First-principles data

Within r2SCAN on r2SCAN+rVV10 geometries, Y in place of Zr at the 180° domain wall on (010) in polar orthorhombic (Pca21) ZrO2 (with the tetragonal pattern reversed and the polar layers in register, which is locally Pbca, charge -1, defect at (0, 0, 0) of the non-polar parent's cell, one defect per 54 Å² of wall) (remark: not checked against measurements; uncorrected for its images' field, which can attract the wall) is found to have a defect-to-DW binding energy (positive means attraction) of 0.044 eV and a magnitude of the energy change of the defect from one domain to the other of 0.000 eV.
a MoSSe monolayer stacked on a MoSe2 monolayer in the AbA CaC configuration with its Se-Mo-S planes running upward (stacking sequence read from the bottom up, capital letters denote anions, lattice-matched by strain) was studied in rev-vdW-DF2 (remark: not checked against measurements), where its computed energy gap equals 1.2 eV.
Within harmonic transition-state theory on optB88-vdW//rev-vdW-DF2, the decomposition SiHI3* → SiHI2* + I* over MnP-structured RhSi (011), Si termination, axes b < a < c (remark: the same calculation in rev-vdW-DF2 missed its lab check on barriers; no saddle was found on the path) is found to have a log10 of the reverse rate constant in s⁻¹ at 300 °C, per site at unit coverages of -1.0 and a log10 γ at 300 °C, γ = reaction probability per gas-surface collision of 0.0.
the molecular O2 interstitial defect in a-InGaZnO4 cooled at a rate of 270 K ps⁻¹ (site: beside a void, form at q = 0: triplet O2, metal bonds: none on either O) was studied in HISS (remark: a learned potential made the glass; not checked against measurements, and a related check on crystals missed; one site in one model; includes a lasting rearrangement of the glass), where its defect correlation energy U_eff equals -0.11 eV.
Within RPBE//r2SCAN+rVV10, the etch step (*Si)2(*SiF)GeF + HF(g) → (*Si)(*SiF)GeF2 + *SiH (HF breaking the Ge-Si back bond) on F-terminated Si0.5Ge0.5(100)-(2×1) surface with one F per dimer atom (initial bond lengths at one Ge site: Ge–F 1.74 Å, Ge–Si 2.40, 2.41, 2.46 Å, cell area 1.22 nm²) (remark: not checked against measurements; one random arrangement of the alloy) is found to have an energy of adsorption before the reaction step (negative if bound) of -0.11 eV and a product energy with respect to the separated reactants of 0.45 eV.
A Zn atom (bonded to 4 O; 3.22 Å from the defect) at interstitial H (charge -1; as H on metal; nearest metals Zn at 1.7 Å, In at 1.9 Å, Zn at 2.5 Å, Zn at 3.2 Å and In at 3.3 Å) in amorphous In-Zn-O with In:Zn = 1:1 was studied in r2SCAN (remark: not checked against measurements; a learned potential made the glass; usually not the lowest form at this charge; without the cell's charged background, about 0.2 eV higher per unit of positive charge; with the core hole its sign may differ), where its ΔEB(Zn 1s, initial state) with respect to the pristine-film Zn average equals -0.04 eV and its initial-state Zn 1s core-level shift (CLS) from the same atom's binding energy in the pristine structure equals 0.06 eV.
Within optB88-vdW//rev-vdW-DF2, the reaction CH3N(CH2)CHO* → CH3NCHO* + CH2* on Cu(111) (remark: not checked against measurements) is found to have a ΔEr (each adsorbed species calculated separately) of 0.42 eV.
Within r2SCAN+rVV10//rev-vdW-DF2, RuCl2(CO)3* + SiI3* → RuCl(CO)3* + SiClI3* on Ru/Si-terminated RuSi(110) (CsCl-type) (remark: this method puts whole depositions too far uphill) is found to have a ΔEr (each adsorbed species calculated separately) of 1.06 eV.
Within r2SCAN-D4/SMD//B3LYP-D4, HCl + Ge(OH)2(OGeH3)2 → GeH3(OH) + GeCl(OH)2(OGeH3) (in water) (1 M in pure H2O, no dissociation, no explicit solvent waters) (remark: checked against only a few measurements) is found to have a change in Gibbs energy on reaction at 25 °C of -33.2 kJ/mol.
Ta(CH3OH)(CH3O)N adsorbed on the N termination of epsilon-TaN(10-11) was studied in rev-vdW-DF2, where its adsorbate net charge from Bader charge analysis equals -0.53 e, its Δφ on adsorption at 1.12 nm² per adsorbate equals -0.98 eV and its maximum harmonic vibrational wavenumber of the adsorbate equals 3059 1/cm.
aqueous acid attack by H3O⁺ on cluster-modeled SiO2 (Si(OH)3-OSi(OH)3) with hydrolytic Si-O bond rupture (3 additional explicit water molecules, 1 M etchant, associative pathway, not the lowest path found) was studied in ωB97M-V/SMD//B3LYP-D4 (remark: this method missed its lab check; probably too high, as the hydronium must stay beside the bond), where its Gibbs free energy of activation ΔG‡ at 25 °C for the greatest climb from the reactants or any previously reached minimum equals 89.8 kJ/mol.
Within HSE06, the V_C–V_Si center in 4H-carborundum (P6_3mc, No. 186) (hexagonal Si site plus cubic (k) C site, M(q = +1) = 1 μ_B, M(q = 0) = 2 μ_B) (remark: the spin is unsure; may be a broken-symmetry spin state; such values missed their lab check) is found to have a full width at half maximum of the emission band at 0 K for electron capture at charge +1 of 0.33 eV and an emission linewidth at 0 K for hole capture by the 0 charge state of 0.33 eV.
Ru_i at the Lomer dislocation in elemental silicon (Si) (Fd-3m, No. 227) (Burgers vector 1/2⟨110⟩, line along ⟨110⟩, glide plane (001), core structure: 5/7 ring, one defect per 15.4 Å of line) was studied in r2SCAN (remark: not checked against measurements; the crystal between the cell's cores is strongly sheared), where its (0/-1) transition level above the bulk valence band maximum for the defect at the dislocation core equals 0.32 eV and its (0/-1) transition level above the bulk valence band maximum for the defect in bulk material equals 0.77 eV.
Mo(CO)6 adsorbed on amorphous SiO2 after drying, with exposed, strained Si and a free OH coverage of 1.4 per nm² (1.45 nm² of surface per supercell) was studied in ωB97M-V//r2SCAN+rVV10 (remark: not checked against measurements; one patch of a glass that a learned potential made; the slab has a lower form), where its molecular ΔE_ads (negative for binding) equals -0.71 eV.
interstitial O in amorphous In-Zn oxide (In:Zn = 2:1) (at a site where it rests at charge 0 as a peroxide ion, with O bonded to In at 2.18 Å, In at 2.28 Å, In at 2.38 Å, In at 2.59 Å, and O bonded to In at 2.23 Å, In at 2.33 Å, In at 2.49 Å, Fermi level at the conduction band minimum, against ½O2) was studied in r2SCAN (remark: a learned potential made the glass; not checked against measurements, and a related check on crystals missed; a single hole may be bound too weakly; one site in one model; a lower form of another sort isn't counted), where its defect formation energy, q = -1 equals 0.48 eV.
Within r2SCAN, the IDB*-type inversion domain boundary on the (10-10) plane of gallium mononitride (GaN) (P6_3mc, No. 186) (2% in-plane biaxial compression, periodic images 31 Å apart) (remark: not checked against measurements; a shift away from the gap comes only from the repetition) is found to have a computed decrease in band gap of -0.010 eV, a VBM shift relative to the perfect crystal of -0.005 eV and a conduction band offset relative to the perfect crystal (positive upward) of 0.005 eV.